DFT results

[PBEsol on r2SCAN geometries] Ti3AlC(001)/a-HfO2/Ti3AlC(001) stack, model's only Al atom bonded to six Ti and one O in the electrode in a stack (remark: atoms' shifts narrowly missed their lab check; one small model of the interface; the stack's own moments are left out; the frozen core made Al's shifts 12% off in test molecules): initial-state Al 2p CLS vs. the electrode-interior average = 0.37 eV
[optB88-vdW//rev-vdW-DF2] reaction Ir(chd)* + O* → Ir* + cyclo[CH(O)CHCH2CH2CHCH]* on Ir(111), chd: 1,3-cyclohexadiene (remark: the same calculation in rev-vdW-DF2 missed its lab check; the saddle is only one stage's, and another may be higher; a much lower path may exist; DFT didn't follow the whole path): reaction barrier referenced to the separately adsorbed reactants = 2.18 eV